First-principles data

At the r²SCAN+rVV10 level, Hf1 Mo1 Se8 Sn2 (C2/m, monoclinic) ((010) in-plane biaxial strain of -2.25%) shows a net moment of 0.16 μB per atom. According to GGA-PBEsol, Mn12Si5 (R32) has a net moment of 0.95 μB per atom. According to LDA, Ca2 Co2 Cu1 O5 (Amm2, orthorhombic) has a net moment of 0.41 μB per atom. According to SOGGA, V2MoSe6 (P-6m2) (+2% uniaxial strain along [11-20]) has a net moment of 0.18 μB per atom. According to HSE03, S2 Se4 V1 Zr2 (P3m1, trigonal) has a net moment of 0.13 μB per atom. According to GGA-PBEsol, Fe1 Li1 Se2 (I41/amd, tetragonal) has a net moment of 0.64 μB per atom. At the r²SCAN level, Al3 B1 Co6 Y2 (P-6m2, hexagonal) (cell parameters taken from Y2Ir6Al3B) shows a net moment of 0.63 μB per atom. At the HSE06 level, Co1 Cu4 W1 (F-43m, cubic) shows a net moment of 0.19 μB per atom. According to TPSS, Co1 Mn1 Ni1 Pt1 (Pmmm, orthorhombic) has a net moment of 1.35 μB per atom. At the WC level, Co3 W1 (P-6m2, hexagonal) shows a net moment of 0.90 μB per atom. At the HSE06 level, Fe2 Ni1 (Cmcm, orthorhombic) shows a net moment of 2.19 μB per atom. At the SCAN level, Mo3 Nb1 Se5 Te3 (P3m1, trigonal) shows a net moment of 0.07 μB per atom. According to HISS, Al2 Co3 Ir2 Pt1 (Pmmm, orthorhombic) ((001) in-plane biaxial strain of +1%) has a net moment of 0.88 μB per atom. According to v2-sregTM, PtNi4 (I4/mmm) (spins ferromagnetic) has a net moment of 0.58 μB per atom. According to ωB97X, Br5 Cr1 Cs2 O1 (I4mm, tetragonal) has a net moment of 0.11 μB per atom. At the r²SCAN level, As2 Cr1 (Pnnm, orthorhombic) (up-up-down-down spin configuration) shows a net moment of 0.00 μB per atom. At the LC-ωPBE level, Cl1 Pr1 Se1 (P4/nmm, tetragonal) (cell parameters taken from PrTeCl) shows a net moment of 0.67 μB per atom. At the r²SCAN level, Fe5 Sc4 Zr1 (P4/mmm, tetragonal) (2 GPa) shows a net moment of 0.69 μB per atom. According to LDA, Fe1 Pb4 (P4/mcc, tetragonal) has a net moment of 0.34 μB per atom. According to HSE06, Co2 Fe1 Zn1 (Fm-3m, cubic) has a net moment of 1.69 μB per atom. According to GGA-PBEsol, Hf2Ir2Co2GaAl (P-4m2) (-2.4% biaxial strain in the (001) plane) (remark: doubtful) has a net moment of 0.06 μB per atom. According to GGA-PBEsol, Co1 Ge1 Ti1 (P-62m, hexagonal) (10 GPa) has a net moment of 0.00 μB per atom. At the PBEsol+SOC level, RhNi7 (Fm-3m) shows a net moment of 0.62 μB per atom. At the SCAN+rVV10 level, Mn1 Pd1 S3 Se1 (Cm, monoclinic) shows a net moment of 0.49 μB per atom. At the optB88-vdW+U level, Cd5CuO6 (P31m) shows a net moment of 0.08 μB per atom. According to HSE06, Na3 O4 Pu1 (Fmmm, orthorhombic) ((001) in-plane biaxial strain of +1.2%) has a net moment of 0.38 μB per atom. According to HSE06, Al1 Mn1 O3 (R-3, rhombohedral) (remark: not the ground state) has a net moment of 0.80 μB per atom. According to HSE06, Fe1 Pd1 S2 (P-6m2, hexagonal) (4 GPa) has a net moment of 0.72 μB per atom. At the optB88-vdW level, Fe1 Ge1 Mn1 (Pmmn, orthorhombic) (under biaxial strain of +2.4% in the (001) plane, other dimensions fixed) shows a net moment of 1.64 μB per atom. At the PBE0-1/3 level, CuZrF6 (P-1) shows a net moment of 0.12 μB per atom. According to WC, Cu3Au-type Mn3Ge has a net moment of 1.75 μB per atom. Measurements on Mn3Ge (D0_22, I4/mmm) find a saturation moment per atom of 0.23 μB (298 K, composition Mn3.4Ge). At the r²SCAN level, O2 Pu2 S1 (P-3m1, trigonal) (uniaxially strained by +1.6% along [0001]) shows a net moment of 2.00 μB per atom.